We ran PBEsol on a neutral O interstitial in Sr2PbGe2 (Cmmm) (30-atom cell, from the pure elements) and found that its ΔEf is -3.01 eV.
We ran SevenNet-l3i5 (machine-learned potential) on the neutral Se vacancy in VMo3S6Se2 (P-6m2, No. 187) (36-atom cell, μi = μi(pure element)) (remark: doubtful: it includes the strain energy of another functional's geometry) and found that its ΔEf is 1.24 eV.
When the neutral vanadium vacancy in silver vanadium selenide (Ag3VSe4) (P-43m, No. 215) (32-atom cell, μi = μi(pure element)) is calculated with r²SCAN, the ΔEf is 5.97 eV.
We ran HSE06 on a neutral H interstitial in MgK2C2O6 (R-3m, No. 166) (33-atom cell, μi = μi(pure element)) (remark: doubtful: it includes the strain energy of another functional's geometry) and found that its ΔEf is 2.86 eV.
We ran HSE06 on a neutral native vanadium interstitial in VSiC2 (P3m1, No. 156) (48-atom cell, μi = μi(pure element)) (remark: doubtful: it includes the strain energy of another functional's geometry) and found that its ΔEf is 0.59 eV.
We ran PET-MAD-S 1.6 (machine-learned potential) on the neutral Ba vacancy (4-fold site) in barium tin oxide (BaSn2O3) (C2, No. 5) (36-atom cell, μi = μi(pure element)) and found that its ΔEf is 6.90 eV.
We ran SCAN+rVV10 on a neutral Sr-on-Nb antisite defect in strontium iron niobium oxide (Sr2FeNbO6) (P2_1/c, No. 14) (40-atom cell, μi = μi(pure element)) (remark: not the ground state; doubtful: it includes the strain energy of another functional's geometry) and found that its ΔEf is 5.68 eV.
We ran optPBE-vdW on a neutral Na-on-Ba antisite in NaBa3SbO6 (R-3c) (44-atom cell, from the pure elements) (remark: doubtful: it includes the strain energy of another functional's geometry) and found that its ΔEf is 4.33 eV.
We ran HSE06 on a neutral Ge interstitial in Ge5Si7 (P-4m2) (48-atom cell, Ge-rich) (remark: doubtful: it includes the strain energy of another functional's geometry) and found that its ΔEf is 4.59 eV.
When a neutral native Ag interstitial in strontium silver copper germanide (SrAgCuGe2) (I-4m2, No. 119) (25-atom cell, μi = μi(pure element)) is calculated with optB86b-vdW (remark: doubtful: it includes the strain energy of another functional's geometry), the ΔEf is 1.84 eV.
When a neutral Ga vacancy (10-fold site) in CuGa5 (I4/mcm) (24-atom cell, Cu-rich) is calculated with MACE-MPA-0 (machine-learned potential), the ΔEf is 0.13 eV.
When the neutral I vacancy (site 2 of 2) in TlNa2SbI6 (R3, No. 146) (30-atom cell, μi = μi(pure element)) is calculated with PET-OMat-S (machine-learned potential), the ΔEf is 1.73 eV.
We ran MACE-MPA-0 (machine-learned potential) on the neutral Ge vacancy in titanium tantalum germanide (Ti3Ta2Ge3) (P6_3/mcm, No. 193) (32-atom cell, μi = μi(pure element)) and found that its ΔEf is 3.51 eV.
We ran r²SCAN on the neutral Cd vacancy (site 3 of 6) in Cd6S5Se (Cm, No. 8) (36-atom cell, μi = μi(pure element)) and found that its ΔEf is 4.39 eV.
When a neutral Sr-on-Ba antisite defect in barium strontium zinc arsenide (BaSrZnAs2) (Cmc2_1, No. 36) (30-atom cell, μi = μi(pure element)) is calculated with PET-OMat-S (machine-learned potential), the ΔEf is 0.07 eV.
We ran PET-OMAD-S (machine-learned potential) on a neutral Sb-on-Te antisite defect (site 1 of 2) in SnLa8Sb3Te4 (R-3m, No. 166) (32-atom cell, μi = μi(pure element)) (remark: doubtful: it relaxed to a cell whose proportions differ from the given one's by over 8%) and found that its ΔEf is 0.81 eV.
We ran LDA on the neutral Se vacancy (next to 4 Pb and 2 Sn) in SnPb3Se3Te (Amm2, No. 38) (32-atom cell, μi = μi(pure element)) (remark: doubtful: it includes the strain energy of another functional's geometry) and found that its ΔEf is 2.61 eV.
When a neutral vanadium-on-Te antisite defect in VCu3Se2Te2 (Cmm2, No. 35) (32-atom cell, μi = μi(pure element)) is calculated with PET-OMat-S (machine-learned potential), the ΔEf is 4.32 eV.
When the neutral Pt vacancy in intermetallic WPtCu (P4/nmm, No. 129) (54-atom cell, μi = μi(pure element)) is calculated with HSE06 (remark: doubtful: it includes the strain energy of another functional's geometry), the ΔEf is 3.05 eV.
We ran PET-OMat-S (machine-learned potential) on a neutral In-on-Al antisite defect (site 2 of 3) in intermetallic Sr2Zn3InAl4 (P-4m2, No. 115) (30-atom cell, μi = μi(pure element)) and found that its ΔEf is 0.01 eV.
We ran PBEsol on a neutral Au-on-Pd antisite in PdAuBi6 (R-3) (32-atom cell, from the pure elements) and found that its ΔEf is 0.54 eV.
When a neutral C-on-Si antisite defect (site 11 of 11) in Ge4Si11C (Cm, No. 8) (32-atom cell, μi = μi(pure element)) is calculated with HSE06 (remark: doubtful: it includes the strain energy of another functional's geometry), the ΔEf is 1.33 eV.
When the neutral Ni vacancy in palladium nickel silicide (PdNi2Si2) (P4/mbm, No. 127) (30-atom cell, μi = μi(pure element)) is calculated with LDA (remark: doubtful: it includes the strain energy of another functional's geometry), the ΔEf is 1.28 eV.
We ran HSE06 on the neutral La vacancy in calcium lanthanum selenide (CaLaSe2) (P4/mmm, No. 123) (32-atom cell, μi = μi(pure element)) (remark: doubtful: it includes the strain energy of another functional's geometry) and found that its ΔEf is 1.80 eV.